First-principles data

When Pb on Zn's site in zinc-blende ZnSe (F-43m) (net spin 0 μB at charge +2 and 1 μB at charge +1) is calculated with HISS (remark: such barriers missed their lab check, and real ones can be far lower), the Eb (Marcus), electron capture, q = +2 is 1.65 eV, the ΔEb for hole capture, q = +1 (classical, from potential energy curves along the configuration coordinate) is 0.04 eV and the nonradiative hole capture barrier in the Marcus approximation, charge state +1 before capture is 0.02 eV.
We ran transition-state theory with Eckart tunneling on PW6B95-D3(BJ)//ωB97X-D3(BJ) on the protolysis of Rh(Me-amd)(CO)2 by CH3SH in the gas phase, giving Rh(CH3S)(CO)2 and HMe-amd (HMe-amd: N,N'-dimethylacetamidine, Me-amd: N,N'-dimethylacetamidinate) (remark: the same calculation in ωB97M-V missed its lab check on rates) and found that its log₁₀ of the rate coefficient in cm³ molecule⁻¹ s⁻¹ at 100 °C in the high-pressure limit is -18.1, its log₁₀ of the rate coefficient in cm³ molecule⁻¹ s⁻¹ at 200 °C in the high-pressure limit is -17.4, its log₁₀ of the rate coefficient in cm³ molecule⁻¹ s⁻¹ at 300 °C in the high-pressure limit is -16.9 and its log₁₀ of the rate coefficient in cm³ molecule⁻¹ s⁻¹ at 400 °C in the high-pressure limit is -16.6.
We ran r2SCAN with HSE06 band edges on a Pd dopant on an In site in InN (remark: a further charge may be stable; this method missed its lab check) and found that its lowest thermodynamically stable charge state is 0.00 e.
When one W atom on free-standing monolayer 1H-MoS2 with one S vacancy in the upper face, at 6% biaxial tension is calculated with r2SCAN+rVV10 (remark: this method missed its lab check), the energy of the penetration transition state referenced to the adatom on the pristine sheet is 0.65 eV.
When the gas-phase protolysis Pt(CH3)Cp(OH)2 + H2O → PtCp(OH)3 + CH4 is calculated with ωB97X-D3(BJ), the singlet TS entropy relative to isolated reactants (T = 298 K, p = 1 bar) is -166.5 J/(mol K) and the ZPVE term in the enthalpy barrier for the singlet channel with respect to infinitely separated reactants is -1.5 kJ/mol.
We ran optB88-vdW//rev-vdW-DF2 on the reaction HCOOH* → COOH* + H* on Ir(111) precovered with 1.2 (EtCp) per nm² (1.61 nm² cell) (remark: the same calculation in rev-vdW-DF2 missed its lab check on clean surfaces' barriers; the clean surface's cell may differ in width) and found that its transition-state destabilization relative to the clean surface, both energies referenced to the gas (positive = less stable) is 0.00 eV.
We ran hybrid DFT (HSE06) on interstitial K in HfZrO4 (P-1) (an ordered alloy) (remark: a lower state may be missing; the carriers may be the host's own; a further charge may be stable; this method missed its lab check) and found that its q_max (stable charge states) is 1 e and its lowest thermodynamically stable charge state is 0.00 e.
When a defect pair of an Y dopant on an Al site and a Cl dopant on an O site in α-Al2O3 (charge +2, spin 1/2, about C1 symmetry, nucleus: Al with 6 O at 1.84 to 1.96 Å, 1.93 Å from the atom with the most spin) is calculated with DD-PBE0 on HSE06 geometries (remark: the isotropic part lacks core polarization), the isotropic ²⁷Al HFCC is -16.4 MHz and the ²⁷Al anisotropic hyperfine constant b (A∥ = a + 2b) is 1.73 MHz.
When the gas-phase ligand exchange Ni(CH2CHCH2)Cp + SiCl(CH3)3 → NiCpCl + Si(CH2CHCH2)(CH3)3 is calculated with PBE0-D3(BJ)//ωB97X-D3(BJ) (remark: not checked against measurements), the reaction enthalpy ΔHr (298 K) is 31.4 kJ/mol.
We ran harmonic transition-state theory on optB88-vdW//rev-vdW-DF2 on the reaction O2* → 2 O* on Ru(0001) precovered with 5.9 CO per nm² (1.02 nm² cell) (remark: the same calculation in rev-vdW-DF2 missed its lab check on clean surfaces' barriers; no saddle, as the path falls straight to the products) and found that its log10 of the reverse rate constant in s⁻¹ at 300 °C, per site at unit coverages is -18.3.
We ran DD-PBE0 on the Cl dopant at the O site of amorphous In-Ga-O with cation ratio In:Ga = 1:5 (remark: a learned potential made the glass; not checked against measurements) and found that its O vacancy filling energy standard deviation across sites (½Cl2 as the source, initial charge 0, final charge +1, Fermi energy at the CBM) is 0.44 eV.
When the etch step (*O)SiF3 + H2O(g) → *OH + SiF3(OH)(g) (H2O breaking the last Si-O back bond; once the site has reacted with 2 HF) on a-SiO2 with 4.1 F atoms/nm² (four-coordinate Si site, Si-F = 1.56/1.57/1.57 Å and Si-O = 1.60 Å in the initial state, 1.60 Å bond dissociates, 1.45 nm² periodic cell) is calculated with transition-state theory on HSE06-D3(BJ)//r2SCAN+rVV10 with a CCSD(T) cluster correction (remark: r2SCAN+rVV10 missed its lab check on barriers; one patch of a glass that a learned potential made; one site of one small amorphous model; the surface is metastable, as it has a lower form), the log10 of the reaction rate per free site in s⁻¹ from the gas phase at 1 Torr and 25 °C is -12.5, the log10 of the reaction rate per free site in s⁻¹ from the gas phase at 1 Torr and 250 °C is -6.4, the log10 of the reaction rate per free site in s⁻¹ from the gas phase at 1 Torr and 600 °C is -3.1, the log10 of the forward rate constant (s⁻¹) at 25 °C, starting from the adsorbed reactant is -10.5, the log10 of the forward rate constant (s⁻¹) at 250 °C, starting from the adsorbed reactant is -1.1 and the log10 of the forward rate constant (s⁻¹) at 600 °C, starting from the adsorbed reactant is 3.9.
We ran r2SCAN-D4/SMD//B3LYP-D4 on the aqueous oxidation of the Ge-Ge bond of Ge(OGeH3)2(GeH3)-GeH3 (a cluster model of germanium under its native oxide) by peracetic acid (reactants plus 3 explicit H2O, etchant conc. 1 M, multistep oxidative route) (remark: this method missed its lab check; ωB97M-V's barriers for Ge and SiGe are far above those from measured etch rates) and found that its largest free energy barrier at 25 °C measured from the reactants or any preceding minimum is 58.6 kJ/mol and its log10 k (Eyring, per bond, k in s⁻¹, 25 °C, 1 M etchant) is 2.5.
When the reaction Si3H8* → SiH3SiH2* + SiH3* on Ni/Si-terminated NiSi(111) precovered with 1.9 dmap per nm² (1.54 nm² cell, dmap: 1-dimethylamino-2-propoxide) is calculated with harmonic transition-state theory on optB88-vdW//rev-vdW-DF2 (remark: the same calculation in rev-vdW-DF2 missed its lab check on clean surfaces' barriers; an adsorbed state may be short-lived; it may split as it lands; the layer has a lower arrangement that the search missed; getting through the layer probably has a higher barrier; only an estimate, as no saddle converged), the log10(kf/s⁻¹) at 200 °C is 1.1, the log10(kf/s⁻¹) at 300 °C is 2.7 and the log10(kf/s⁻¹) at 400 °C is 3.8.
When a single Co adatom on Rh(111) under 3% of biaxial compression is calculated with transition-state theory on PBEsol (remark: not checked against measurements; only a scale, as the barrier is under 3 kT), the adatom hop rate per path along the easy diffusion direction at 400 °C is 2.3e+11 s⁻¹.
We ran r2SCAN+rVV10 on H-adsorbed β-Si3N4(0001) (rearranged, initially bare, 9.3 atoms/nm²) (surface unit cell of 1.50 nm²) (remark: a rebuilt layer, which a real surface needn't reach) and found that its q_N from Bader analysis before modification, averaged over surface N that will bond to 1 added H is -2.34 e, its post-modification mean Bader charge of surface N bound to 1 added H is -1.99 e, its dbb(N–Si), mean over intact back bonds, before modification, surface N bonded to 1 added H is 1.745 angstrom and its mean bond distance from surface N carrying 1 added H to its back-bonded Si neighbors, intact bonds, after modification is 1.717 angstrom.
We ran DFT (r2SCAN) on an O vacancy near the interface of SiO2 on the polar faces of 4H-SiC (3.5 Å into the amorphous SiO2 from interface 1, the Si face, (0001), of 4H-SiC against SiO2, total charge 0, reaction: Si-Si + NH3 → Si-NH2 + H-Si) (remark: one path at one site in one model; the bonds that change differ from those named; more than one step, with one saddle converged; only H's modes are counted, with one too many at the saddle; not checked against measurements) and found that its ΔE_ZPE‡ (forward, H) is 0.003 eV, its ZPE correction to the forward barrier (D) is 0.002 eV, its zero-point shift of the backward barrier, protium is 0.101 eV, its zero-point contribution to the barrier of the back reaction with deuterium is 0.071 eV, its zero-point energy of the products minus that of the reactants, with hydrogen is -0.098 eV and its zero-point energy correction to the reaction energy, with deuterium is -0.070 eV.
When the tetragonal P42/nmc phase of HfO2 with La (3.12% of cation sites) and Y (3.12% of cation sites), charge-balanced by vacancies on 1.56% of the O sublattice (unstressed, disorder represented by a single Hf30LaYO63 quasirandom cell) is calculated with r2SCAN+rVV10 (remark: the tetragonal cell is distorted, and is tetragonal only on average), the ECN of La is 7.9, the average bond length of La is 2.483 angstrom, the ECN of Hf is 6.6, the average bond length of Hf is 2.132 angstrom, the ECN of Y is 7.9 and the average bond length of Y is 2.314 angstrom.
We ran RPBE//r2SCAN+rVV10 on the ligand transfer F* + SiF3Cl → Cl* + SiF4, which hands Cl to a top Zn atom (originally bonded to 4 F and 1 O) on fluorinated ZnO(10-10) in the wurtzite structure, 11.9×10¹⁴ F/cm² (surface unit cell of 1.34 nm²) (remark: r2SCAN+rVV10 missed its lab check on barriers; a higher saddle may lie on the way; other bonds change too; the product has a lower form; the saddle covers only a later part of the step; the saddle may be that of another motion; the surface is metastable, as it has a lower form) and found that its overall barrier height with desorption, max(Ej − Ei) for state j after state i is 1.85 eV.
When gaseous ZrEtCl3 (name: trichloro(ethyl)zirconium) is calculated with G0W0@ωB97X-D3(BJ)//ωB97X-D3(BJ) (remark: not checked against measurements), the binding energy of occupied level 1, counted from the highest, with levels of like energy grouped is 10.0 eV, the binding energy of occupied level 2, counted from the highest, with levels of like energy grouped is 11.9 eV, the binding energy of occupied level 3, counted from the highest, with levels of like energy grouped is 12.1 eV, the binding energy of occupied level 4, counted from the highest, with levels of like energy grouped is 12.5 eV, the binding energy of occupied level 5, counted from the highest, with levels of like energy grouped is 13.0 eV and the binding energy of occupied level 6, counted from the highest, with levels of like energy grouped is 13.3 eV.
We ran r2SCAN+rVV10 on a single Nb adatom on clean NiAl(110) (remark: this method missed its lab check on metal adatoms) and found that its E_ads (vs. isolated atom, negative = bound) is -4.299 eV.
When a defect pair of a Sr dopant on a La site and a Si dopant on a La site in hexagonal La2O3 (charge +1, spin 1/2, about C1 symmetry, nucleus: Sr with 6 O at 2.40 to 2.78 Å, part of the defect, 5.51 Å from the atom with the most spin) is calculated with r2SCAN on HSE06 geometries (remark: a lower, rearranged state exists; the isotropic part lacks core polarization), the isotropic HFC of ⁸⁷Sr is 0.25 MHz and the axial hyperfine constant b(⁸⁷Sr) (with A∥ = a + 2b) is -0.05 MHz.
We ran PBEsol ΔSCF on r2SCAN+rVV10 geometries on a surface Cu atom (bonded to 9 Cu, and to O of the adsorbate; 0.1 Å above the adsorbate-free surface's top heavy atom; one of 2 alike) beside reacted WO2Cl2 (split into ClO2W (on Cu) and Cl (on Cu)) on bare Cu(111) surface (adsorption density 1.14 nm⁻²) (remark: its lab check passed, but had no case like this; other products may be lower) and found that its Cu 2p3/2 core-level binding energy (CLBE, Fermi-level reference, aligned to one measured peak) is 932.66 eV and its Cu 2p3/2 BE shift from the substrate signal is -0.15 eV.
We ran RPBE//rev-vdW-DF2 on the elementary step AlH(CH3)2* → AlH(CH3)* + CH3* over the Al termination of Al3Ti(110) in the presence of preadsorbed iodine (6.4 atoms/nm²) (1.4 nm² surface supercell) (remark: the surface itself rearranges; the layer rearranges into a lower form than its reference; an adsorbed state may be short-lived; the layer has a lower arrangement that the search missed; counts from the reactant's rearranged layer) and found that its ETS − EIS, with the adsorbed reactant as initial state is 0.75 eV.